Simulation summary

| Compound | System | Theory | Remark | Product-state length of the new Si-O bond [Å] | Product-state length of the new O-H bond [Å] |
|---|---|---|---|---|---|
| amorphous SiO2 surface with an OH density of 4.1 nm⁻² | etch step (*O)3Si(OH) + H2O(g) + H2O(g) → (*O)2Si(OH)2 + *OH + H2O(g) (H2O breaking the Si-O back bond, with a second H2O as the proton's relay), starting geometry around one Si atom: Si-O bonds of 1.59, 1.61, 1.64 and 1.65 Å, in a cell of 1.45 nm² | r²SCAN+rVV10 | one patch of a glass that a learned potential made; one site of one small amorphous model; the surface is metastable, as it has a lower form | 1.63 | 0.97 |